DFT results

With r2SCAN meta-GGA, we obtain for the (101) face of Fe2P2Sr (I4/mmm) (P termination above Fe) a surface energy of 1.2 J/m². Calculations on P vacancy in Zn2GeSiP4 (I-4) (in the growth that favours it most) with r2SCAN with HSE06 band edges yield a formation energy with Fermi level in mid gap of 2.27 eV. With r2SCAN meta-GGA, we obtain for the (112) face of FePt2Ti (I4/mmm) (FePt2Ti termination above FePt2Ti) a work function of 4.6 eV. Calculations on a random alloy of MoSe1.267Te0.733 (P63/mmc) with HSE06 hybrid DFT yield a computed band gap of 1.3 eV. Calculations on Cl on O's site in Bi3ScO6 (R-3) (site 18f at 0.05 0.2 0.39) with HSE06 hybrid DFT yield a transition level above valence band (+1/-1) of 2.56 eV and a transition level below conduction band (+1/-1) of 0.91 eV. Calculations on the (001) face of KHoW2O8 (potassium holmium tungstate) (C2/c) (O termination above O and O, from the bulk band edges) with HSE06 hybrid DFT (remark: 4f levels left out) yield an ionization potential of 8.6 eV. With r2SCAN with HSE06 band edges, we obtain for the S_{P} defect in CaGa2P2 (P6_3/mmc) (under the most favorable growth conditions for the defect) a formation energy with Fermi level in mid gap of 2.07 eV. With r2SCAN with HSE06 band edges, we obtain for the Pr_{Sr} defect in O3Sr2Zn (Pnma) (Wyckoff position 4c at (0.09, 0.25, 0.22), growth conditions giving the defect its lowest formation energy) a formation energy with Fermi level in mid gap of -0.55 eV. Calculations on NbS4W (Pm) with r2SCAN+rVV10 yield a computed layer band gap of 0.00 eV. Calculations on PPdSr (P6_3/mmc) with r2SCAN meta-GGA yield an energy of formation of -1.1 eV per atom. With r2SCAN+rVV10, we obtain for a random alloy of Cd0.639Pb0.361Se (P63mc) (remark: The cell didn't keep the structure that is given, since its atoms moved up to 1.8 Å from their sites, so its values are those of a distorted form) a mixing energy of 44.3 meV/atom, an interaction parameter of 0.384 eV per shared site, a density of 6.30 g/cm³ and a volume above Vegard's law of -4.1 %. Calculations on the (010) surface of CsN3O4 (Pca21) (ending in O over N, from the bulk band edges) with r2SCAN meta-GGA yield an ionization potential of 7.0 eV. Calculations on a self-trapped hole in BeZnGe2As4 (I-4) with r2SCAN meta-GGA (remark: no self-trapped carrier was found) yield a trapping energy of 0.00 eV. Calculations on the Y_{Cu} defect in Cu3Sb4Y3 (I-43d) with r2SCAN with HSE06 band edges (remark: further charges may be stable) yield a unpaired electrons (charge +2) of 0.00 and a unpaired electrons (charge +1) of 1. With r2SCAN with HSE06 band edges, we obtain for the Mg_{Y} defect in huntite-type yttrium aluminum borate (remark: further charges may be stable) a unpaired electrons (charge 0) of 1 and a unpaired electrons (charge -1) of 0.00. With r2SCAN+U+rVV10, we obtain for the (001) face of Rb2MnCl4 (rubidium tetrachloromanganate(II)) (I4/mmm) (Cl termination above Rb) an outer atoms move out from slab middle (Cl) of -0.01 Å. With r2SCAN with HSE06 band edges, we obtain for F on O's site in delafossite LaCuO2 (R-3m) a unpaired electrons (charge +1) of 0.00, a unpaired electrons (charge 0) of 1 and a unpaired electrons (charge -1) of 0.00. Calculations on the (210) face of Ba6S8Zr (Fm-3m) (S termination above Ba2ZrS2, from the bulk band edges) with HSE06 hybrid DFT yield an electron affinity of 2.3 eV. Calculations on a randomly substituted solid solution of Ga0.5In0.5TaO4 (P2/c) with r2SCAN meta-GGA yield a mixing energy of 14.5 meV/atom, an interaction parameter of 0.348 eV per shared site, a density of 8.23 g/cm³ and a volume above Vegard's law of 0.1 %. With r2SCAN with HSE06 band edges, we obtain for the V_{Al} defect in monoclinic aluminium niobate (remark: further charges may be stable) a zero phonon line (electron capture at charge -2) of 2.36 eV, a relaxation energy (electron capture at charge -2) of 1.13 eV, a mean phonon energy (electron capture at charge -2) of 65 meV, a lower bound on the Huang Rhys factor (electron capture at charge -2) of 17.5, a classical barrier to nonradiative capture (electron capture at charge -2) of 0.34 eV and an emission peak if radiative (electron capture at charge -2) of 1.23 eV. Calculations on the As_{Si} defect in AgGeP3Si (Cm) with HSE06 hybrid DFT yield a transition level above valence band (0/-1) of 0.04 eV and a transition level below conduction band (0/-1) of 0.27 eV. With r2SCAN meta-GGA, we obtain for the (010) surface of Ti5VC3 (C2/m) (ending in 3 Ti over Ti4V2C6) an outer atoms move out from slab middle (Ti) of -0.13 Å. With PBE0, we obtain for a Ca_{Ga}-C_{O} pair in beta-gallium(III) oxide (remark: the host may rearrange around C_O–Ca_Ga(+3); C_O–Ca_Ga(+3) may not be converged) a binding energy (positive if they attract) (C_O(+4) + Ca_Ga(-1) → C_O–Ca_Ga(+3)) of 1.38 eV. Calculations on the (10-1) face of C13H14Cl2N2Pb (P2_1/m) (Pb termination above 2 H, from the bulk band edges) with HSE06 hybrid DFT yield an ionization potential of 5.8 eV. Calculations on the (01-12) face of Al3Cs2F12Na (R-3m) (Cs termination above 2 F, from the bulk band edges) with r2SCAN meta-GGA yield an ionization potential of 8.0 eV. Calculations on the (110) face of IrNi7 (Fm-3m) (2 Ni (out of Ni3Ir) termination above 4 Ni and, on the other side, NiIr (out of Ni3Ir) termination above 4 Ni) with r2SCAN meta-GGA yield a mean surface energy of 2.50 J/m² and a mean tensile surface stress averaged over directions of 2.2 N/m. With r2SCAN meta-GGA, we obtain for the (10-1) face of CrO5Se (P-1) (O termination above O, O and Se and, on the other side, O termination above O and Cr) a mean surface energy of 0.30 J/m² and a mean tensile surface stress averaged over directions of 0.3 N/m. With r2SCAN meta-GGA, we obtain for Ti2WO6 (P-31m) an energy of formation of -2.8 eV per atom. With r2SCAN meta-GGA, we obtain for the (01-12) face of NASICON CuO12P3Ti2 (a half-occupied layer of Cu termination above O, from the bulk band edges) an ionization potential of 6.0 eV. Calculations on the V_{Ga} defect in CdGaSSb (R3m) with r2SCAN+rVV10 with HSE06 band edges (remark: further charges may be stable) yield a unpaired electrons (charge -1) of 0.00 and a unpaired electrons (charge -2) of 1. Calculations on the V_{As} defect in AsCa6PSb2 (P2_1/c) with r2SCAN+rVV10 with HSE06 band edges yield an emission width at 300 K (electron capture at charge +2) of 0.33 eV. With r2SCAN+rVV10, we obtain for Ba2Ge2IrRu (P-4m2) a layer thickness between outermost nuclei of 5.26 Å, a layer strain when freed of -0.8 %, a layer spacing in the crystal of 8.26 Å and a shortest contact between layers of 4.39 Å.